Crystal	Case	Method	Remark	Result
BSG oxide with a 4:15 B-to-Si atomic ratio (simulation cell Si₃₀B₈O₇₂)	one CO2 molecule	r2SCAN on r2SCAN+rVV10 geometries	not checked against measurements; the glass is a bond-switching model; in some cells a lower site may be missing	migration barrier from the lowest-energy site to the highest saddle point on the most favorable path through the glass, median across 5 simulation cells 1.29 eV
SiBCN (amorphous, 8 at% H, model formula Si₂₈B₂₄N₅₄C₈H₁₀)	one Xe atom, single-cell bottleneck, center-to-nearest-atom distance 1.73 Å in the pristine glass, closest approach 2.35 Å between Xe and H	rev-vdW-DF2 on r2SCAN+rVV10 geometries	not checked against measurements; the glass is a bond-switching model; bonds of the glass change; what the saddle joins is unconfirmed; a structure isn't fully relaxed; the barrier is only a lower bound for its path; one of the path's saddles is unconfirmed, so the barrier may be too low; counted from a lower form of the glass	migration energy Em (deepest site to the peak of the lowest-barrier path across the glass) 6.20 eV
amorphous TiSi2O6	one He atom	r2SCAN+rVV10	not checked against measurements; a learned potential made the glass; in some cells counted from a lower form of the glass	migration barrier from the lowest-energy site to the highest saddle point on the most favorable path through the glass, median across 5 simulation cells 0.30 eV; diffusion barrier including zero-point energy, from the lowest-energy site to the top of the easiest path through the glass (median over 5 cells) 0.32 eV
amorphous ZnSnO3	one Ne atom, at one cell's bottleneck, in a ring of 4 Sn, 1 Zn and 5 O atoms, centred 1.63 Å from the nearest atom of the undisturbed glass, closest contact Ne to O 2.20 Å	PBE0-D3(BJ) on r2SCAN+rVV10 geometries	not checked against measurements; a learned potential made the glass; the energy may include a settling of the glass; a lower site may be missing	migration energy Em (deepest site to the peak of the lowest-barrier path across the glass) 1.70 eV